At the DFT (r2SCAN) level, a neutral Al vacancy (site 4 of 4) in FeAl5 in P21/m (36-atom cell, Fe-rich) shows a formation energy E_f of 1.8 eV.
According to SevenNet-0 (machine-learned potential), O incorporated on the F sublattice (2-fold site) in Ag5CaF8 in I-4, No. 82 (1-in-16 replacement) has an energy of substitution of 1.9 eV.
According to DFT (PBEsol), the (11-20) facet of ordered Rb0.8K0.2H in R-3m, No. 166 (4.1 Å thick film) has an electron affinity of 0.9 eV.
At the DFT (r2SCAN) level, Hf incorporated on the Zr sublattice in C4Mo2TiZr in P-1, No. 2 (1-in-4 replacement) shows an average DOS within approximately ±0.4 eV of the Fermi level of 0.325 states/eV per atom.
According to DFT (r2SCAN), Sn incorporated on the Fe sublattice in L21 AlCo2Fe (1-in-8 replacement) has a lattice constant a of 5.699 Å, a ⟨d⟩ from the doped site to its 8 NNs of 2.533 Å and a volume change per atom of 2.137 %.
According to Stillinger-Weber (force field), S3Te4Zn7 in Imm2, No. 44 has a V/N of 25 Å3/atom.
At the SG4 level, the (10-10) facet of AlAu4MgZn2 in R-3m, No. 166 (6.5 Å thick film) shows a work function of 4.2 eV.
According to PET-OMat-S (machine-learned potential), the (0001) facet of Ag3Ga3In in P6_3/mmc, No. 194 (4.7 Å thick film) has a specific surface energy of 0.5 J m-2.
According to HISS, the (001) facet of AlAu2Pd2 in I4/mmm, No. 139 (9.0 Å thick film) has a work function of 4.8 eV.
According to OFR2, Cd substituting for Ga in Mg4RhGa in I4/mcm (1 in 4) has an average DOS within approximately ±0.4 eV of the Fermi level of 0.399 states/eV per atom.
According to DFT (r2SCAN), the (11-20) facet of CuIn4Pt2 in R-3m, No. 166 (6.4 Å thick film) has a calculated bandgap of 0.0 eV.
According to hybrid DFT (HSE06), AgPt8 in P-31m, No. 162 has a calculated bandgap of 0.0 eV.
At the DFT (r2SCAN) level, neutral In on the Ti site (site 4 of 4) in BiInTi6 in Amm2, No. 38 (32 atoms/cell) shows a mean outward displacement of first-shell atoms from the defect site of 0.032 Å and a greatest distance moved by any host atom of 0.194 Å.
At the PET-OMat-S (machine-learned potential) level, Cd4HgS3Te2 in Cm shows a Voigt–Reuss–Hill shear modulus of 15.62 GPa, an E_Hill of 41.87 GPa, a Poisson's ratio from the Hill-averaged bulk and shear moduli of 0.341, a longitudinal sound velocity v_l (polycrystalline) of 3.410 km/s, a transverse elastic wave velocity in the polycrystal of 1.677 km/s and a θ_D^el of 180.5 K.
At the hybrid DFT (HSE06) level, Pb incorporated on the In sublattice (6-fold site) in In3Pt2 in P-3m1, No. 164 (1-in-18 replacement) shows an average DOS within approximately ±0.4 eV of the Fermi level of 0.218 states/eV per atom.
According to DFT (r2SCAN), a neutral Se vacancy defect (site 2 of 4) in Mo3Se8V in Pmm2, No. 25 (24 atoms/cell) has a spin polarisation in the vicinity of the Fermi level of -10.68 %, a net spin magnetic moment per cell of 1.714 μ_B and a highest spin moment of any atom of 1.257 μ_B.
According to r²SCAN+rVV10+SOC, Bi incorporated on the Ti sublattice (next to 3 C and 1 N) in C3N2Ti8 in C2/m, No. 12 (1-in-16 replacement) (remark: doubtful: it includes the strain energy of another functional's geometry) has an energy of substitution of 6.3 eV.
According to DFT (r2SCAN), the (110) facet of Ga4Ir5Nb in P4/mmm, No. 123 (4.2 Å thick film) has an average nearest-neighbor distance ⟨d_NN⟩ of 2.599 Å, a film thickness measured between the outermost atomic centers of 2.427 Å and a min. internuclear distance of 2.583 Å.
At the r²SCAN+D3(BJ) level, a freestanding sheet of Mo2Se6Ta in Cm, No. 8 (thickness 1 layer) shows an average nearest-neighbor distance ⟨d_NN⟩ of 2.539 Å, a thickness between the outermost atoms of 3.335 Å, a lattice constant a of 3.370 Å and a cell parameter along the b axis of 17.50 Å.
At the vdW-DF-cx level, Pd8AuIn2 in C2/m shows an average DOS within approximately ±0.4 eV of the Fermi level of 0.629 states/eV per atom.
According to r²SCAN+D3(BJ), a freestanding sheet of S3Sb6Se2Te4 in Cm, No. 8 (thickness 1 layer) (remark: doubtful) has an electron affinity of 4.3 eV.
At the DFT (PBEsol) level, Cl incorporated on the S sublattice in PPtS in P2_13, No. 198 (1-in-16 replacement) shows an energy of substitution of 1.0 eV.
According to HSE12s, the (100) surface of Cu2O in Cmcm (3.7 Å film) has an electron affinity of 3.6 eV. Experimentally, Cu2O (cuprite, Pn-3m) has an electron affinity of 3.3 eV (approximate).
According to vdW-DF-C09, the (010) facet of Cu3Ni2Pt in Cm, No. 8 (7.8 Å thick film) has a net magnetization of 0.1 μB per atom.